PBEsol predicts that tungsten replacing carbon in 4H-SiC (4H, W on the C(h) site, relaxed off-center into an interstitial–vacancy-like configuration, q = +3, 1 unpaired electron) (remark: from a small supercell, whose images affect the defect strongly) has a distance r(W–C) to the 3rd–4th nearest C (counting atoms neighbouring W or its initial position) of 2.38 Å, a longitudinal spring constant between tungsten and its 3rd through 4th nearest carbon atoms among the neighbors of its relaxed and initial positions of 3.5 eV/Å², a d(W–Si) for the 4th–5th nearest Si atoms among those neighbouring W or its original site of 2.44 Å, a k_stretch(W–Si) for the 4th–5th closest Si to W among those adjacent to it or to its initial site of 9.8 eV/Å², a 6th shortest W···Si contact distance among Si atoms adjacent to W or to its initial position of 3.47 Å and a stretching constant k(W–Si) for the 6th nearest Si among atoms neighboring W or its starting site of -2.0 eV/Å².